DFT results

Crystal  Space group  Case  Functional  Lattice parameter a [Å]  c lattice constant [Å]  Mass density [g/cc]  Mean NN distance [Å]  Shortest Al–neighbor distance in the first coordination shell [Å]  Longest Al–neighbour distance in the first coordination sphere [Å]
InAlPAs  R3m  +3% biaxial strain in the (0001) plane  PBEsol  4.195  19.75  4.099  2.488  2.446  2.503